Crystal & System & Method & Remark & Baseline mean ICOHP per surviving Pt–Pt back bond, prior to modification, surface Pt that goes on to bond 1 added I [eV] & ICOHP_avg,after of retained Pt–Pt back bonds for surface Pt coordinated by 1 added I [eV] \\
\hline
I/Pt(111) with 7.5 I atoms nm⁻² adsorbed on the originally clean surface & 0.80 nm² supercell & r²SCAN+rVV10 & a rebuilt layer, which a real surface needn't reach; from a provisional projection; r2SCAN+rVV10's magnetism here may be an artefact & -1.08 & -1.08 \\